Calculated properties

According to BLYP+D3, Li2ClBr in P-4m2 (at 2 GPa) has a volume per atom of 20.5 A^3/atom.
At the LDA level, PtAu2Zn3 in P4/mmm (on the lattice of NiAu2Zn3) shows a density of states N(E) averaged over approximately EF ± 0.2 eV of 0.311 states/eV per atom.
At the HSE06 level, MgLaScCd in F-43m, No. 216 (+1% strain applied along the [100] axis) shows a volume per atom of 27.0 A^3/atom.
According to evGW@r2SCAN, ordered BaTe₀.₇₅S₀.₂₅ in Pm-3m, No. 221 has a theoretical band gap of 3.22 eV.
According to DSH, GaAlInB₂N₅ in Cm, No. 8 has a theoretical band gap of 3.65 eV.
According to r²SCAN, Sc₂SbBi in P6₃/mmc, No. 194 (pressure: 2 GPa) (remark: without LO-TO splitting) has a highest phonon wavenumber at q = 0 (without LO–TO splitting) of 261 cm⁻¹.
At the GGA-PBEsol level, Cu₆InSn in Fm-3m, No. 225 shows a lowest Γ-point phonon frequency excluding acoustic modes (imaginary reported as negative) of 75.90 cm⁻¹, an e-ph coupling constant of 0.291 and an electron mean free path λ (300 K) of 15.29 nm.
At the GGA-PBEsol level, Co2AgSn4 in R-3m shows a volume per atom of 19.1 A^3/atom.